| Compound | Symmetry | Case | Theory | Electronic DOS in a window of about ±0.4 eV centered on the Fermi energy [states/eV per atom] |
|---|---|---|---|---|
| Nb2Hf4CN5 | P3m1, no. 156 | tin incorporated on the niobium sublattice (next to 3 C and 3 N), 25% Sn | PBE | 0.270 |